Computed values

| Formula | Space group | System | Method | Incompressibility [GPa] |
|---|---|---|---|---|
| KSnFI2 | P21/m | - | HSE06+D3(BJ) | 18 |
| monoclinic Ag2CO3 | - | at 8 GPa | PBEsol | 117 |
| MoAl2 | Cmmm | - | HSE12s | 157 |
| Cu4TeSe5 | I4/m | - | PBEsol | 93 |
| AlScInN3 | P2/m | - | MACE-MPA-0 (machine-learned potential) | 199 |
| Ta5Mn | P4/mmm | - | SevenNet-l3i5 (machine-learned potential) | 214 |
| KPS2 | P-3m1 | - | LDA | 58 |
| La2PtAg | P4/mmm | - | PBEsol | 73 |
| Ti2VB2 | P4/mbm | - | PET-MAD-S 1.6 (machine-learned potential) | 174 |
| CaZnAl | P-62m | - | PBEsol | 54 |
| Nb4Co3Ir | I4/mmm | - | PBEsol | 238 |
| KNa2Au3As2 | R-3m | - | PET-OMAD-S (machine-learned potential) | 33 |
| TiTaNb6 | Amm2 | - | HSE06 | 175 |
| Ta3Ni | P4/mmm | - | HSE06 | 210 |
| W3TiSi8 | P4/mmm | - | PET-OMAD-S (machine-learned potential) | 190 |
| ZrWAg | P4/nmm | - | PBEsol | 162 |